According to DFT (PBEsol), CdMn2Y [R3m, No. 160] (remark: doubtful) has an average volume per atom of 18.7 Å³ per atom.

At the vdW-DF-cx level, As2CaSn [I-42d, No. 122] (remark: doubtful: it relaxed to a cell whose proportions differ from the given one's by over 8%) shows an average volume per atom of 28.3 Å³ per atom.

At the MS-B86bl level, Ti7Mo [P4/mmm] shows an average volume per atom of 16.9 Å³ per atom.

According to DFT (PBEsol), AsIn5N2PSb [Cm, No. 8] has an average volume per atom of 22.5 Å³ per atom.